Calculated properties

PBEsol on r2SCAN+rVV10 geometries predicts that a free-standing (001)-oriented anatase TiO2 film (I41/amd, 6 cation layers thick) (2×2 cell, with 3 H2O taken up on each face per 57 Å² cell) (remark: not checked against measurements; these methods wrongly put other TiO2 phases below rutile) has a total energy minus the energies of bulk rutile (P42/mnm) and isolated H2O at 0 K of -29.7 meV per cation and a ΔE_bulk of the parent crystal vs. rutile (P42/mnm) of -63.4 meV per cation.